a mean-field microkinetic model on optB88-vdW//rev-vdW-DF2 (worse than guessing on published processes) predicts that three-step thermal ALD of CoSi2 on cobalt/silicon-terminated CoSi2(110) with Co(acac)3, SiCl4 and H2 pulsed in that order (doses: 10 Pa for 2 s then 100 Pa for 10 s then 100 Pa for 10 s, with 5 s purges, acac: acetylacetonate) (remark: this model missed its lab check; the model has no sink for the precursor's carbon, so any that stays limits growth; some by-products' volatility is assumed; saturation is unsure, as dense layers rebuild the surface; no growth of CoSi2, with solid SiO2 favoured; that may be false, as this functional puts deposition too far uphill; the amount may depend on the film's assumed reach) has a net growth per cycle (GPC) of Co at 400 °C of 0.00 atoms/nm² and a net growth per cycle (GPC) of Si at 400 °C of 0.00 atoms/nm².
a mean-field microkinetic model on rev-vdW-DF2 (worse than guessing on published processes) predicts that thermal ALD of Co on Co(0001) from Co(Me-amd)2, then Zn(C2H5)2 (doses: 10 Pa for 2 s then 100 Pa for 10 s, with 5 s purges, Me-amd: N,N'-dimethylacetamidinate) (remark: this model missed its lab check; the model has no sink for the precursor's carbon, so any that stays limits growth; saturation is unsure, as dense layers rebuild the surface; no growth of Co, with solid C favoured; that may be false, as this functional puts deposition too far uphill; the outcome rests on a by-product's vapour pressure, which is very unsure) has a net growth per cycle (GPC) of Co at 100 °C of 0.00 atoms/nm².